crystal, space group, system, functional, remark, result, measured
CdCl2-type NiCl₂, -, "substitutional Se on the Cl site (SeCl), 4.17% Se-doped, under -4.5% (0001) epitaxial strain", PBE+D3(BJ), -, cell spin magnetic moment 23 μB; largest local magnetic moment (spin contribution) 1.421 μB, -
tetragonal PbCd₂Sn₂S₅, I4/mmm, -, PET-OMat-S (machine-learned potential), -, mean atomic volume 24 A^3/atom, -
hexagonal FeRu₃, P6₃/mmc, -, PET-OMat-S (machine-learned potential), -, elastic constant C44 145.7 GPa; νH 0.246; longitudinal wave velocity of the polycrystalline aggregate 6.432 km s⁻¹; transverse sound velocity vt of the polycrystalline aggregate 3.731 km s⁻¹; ΘD (elastic) 525.2 K, -
CrNbC2, P-6m2, "(11-20) surface, 4.4 Å film", r2SCAN, doubtful: it includes the strain energy of another functional's geometry, surface energy σ 2.8 J m-2, -
Ge, -, "neutral Ge self-interstitial (Geᵢ), 32-atom simulation cell, with respect to the elemental phases", PET-MAD-S 1.6 (machine-learned potential), -, formation energy E_f 3.9 eV, -
hexagonal Ga₂TeSe, P6₃mc, "neutral Se on the Te site (SeTe), 32-atom simulation cell, with respect to the elemental phases", LDA, doubtful: it includes the strain energy of another functional's geometry, formation energy E_f -0.5 eV, -
AlN, -, "substitutional Ge on the Al site (GeAl), biaxial ε∥ = +2.4% on (0001), doping level 1/36", HSEsol, -, computed widest DOS gap near the Fermi level EF 3.738 eV; computed energy gap between occupied and unoccupied states 0.425 eV; largest local magnetic moment (spin contribution) 0.149 μB, "undoped AlN (2H, P63mc): band gap = 6.2 eV (300 K)"
Ta2O5, Cmmm, "(010) surface, 13.0 Å film", PBE, doubtful: it includes the strain energy of another functional's geometry, surface energy σ 0.6 J m-2, -